Simulation summary

At the r²SCAN level, tetragonal AgMg2AlTe4 [I-42m, no. 121] shows a powder d_eff of 16.1 pm/V, a max. d_SHG (all polarizations parallel) of 22.0 pm/V and a Miller coefficient of 0.124 pm/V.